Simulation summary

Crystal, Symmetry, System, Functional, Remark, Result, observed
SbGaNAs, "Pm, no. 6", -, PBEsol, -, cell volume per atom 19.5 Å³ per atom, -
C14 Laves phase ThMn2, "P63/mmc, no. 194", sheared by +3% between the [0001] and [1-100] axes, PBEsol, -, DOS within ~0.4 eV of EF 1.314 states/eV per atom; spin polarisation in the vicinity of the Fermi level -4.83 %; max. atomic spin moment ms 1.705 μ_B; strain energy per atom 1.540 meV/atom; shear stress 0.988 GPa, -
Sc5InN6, P2/m, -, PBEsol, -, heat of formation -1.71 eV/atom, -
Ni2ZrTiO6, R3, -, LDA, -, max. atomic spin moment ms 1.509 μ_B, -
W7Mo, "P-4m2, no. 115", +1.5% axial strain in the [110] direction, PET-OMat-S (machine-learned potential), -, cell volume per atom 16.5 Å³ per atom, -
Hf3ZrN4, "Pm-3m, no. 221", -, r2SCAN, -, heat of formation -1.90 eV/atom, -
WTaSTe3, "P3m1, no. 156", external pressure of 2 GPa, vdW-DF-C09, -, theoretical VBM–CBM gap 0.00 eV, -
NiS, "P42/mmc, no. 131", constrained to the PtS lattice, HSE06, -, net magnetization 0.00 μB per atom, -
GeSe, -, "two-dimensional crystal, +1.5% in-plane biaxial strain", PBEsol, -, lowest optical phonon frequency at Γ (imaginary shown as negative) 70.54 1/cm, -
bcc Ag, -, -, PBE, -, mean Fermi speed 13.61 10⁵ m/s; elastic stiffness coefficient c11 81.37 GPa; elastic stiffness coefficient c12 88.89 GPa; elastic stiffness coefficient c44 54.59 GPa, -
open-framework Si (Si24), "Cmcm, no. 63", -, spline MEAM (force field), -, arithmetic mean of the Voigt and Reuss shear moduli 47.65 GPa; Hill-averaged Young's modulus 125.2 GPa; Poisson's ratio (Voigt–Reuss–Hill average) 0.313; empirically estimated Vickers hardness 7.195 GPa; polycrystalline P-wave velocity 8.888 km/s; transverse acoustic velocity vT in polycrystalline form 4.634 km/s, "Si (Fd-3m): shear modulus = 64.1 GPa, Poisson's ratio = 0.28 (298 K), Vickers hardness = 11.7 GPa (175 g load), longitudinal speed of sound = 9.2 km/s; Si (cubic, Fd-3m): transverse speed of sound = 5.3 km/s; Si (phase not stated): Young's modulus = 160 GPa (membrane material)"
HfSi5Ge6, "P-4m2, no. 115", -, PET-OMAD-S (machine-learned potential), without LO-TO splitting, highest-frequency Γ mode without LO–TO splitting 395 1/cm, -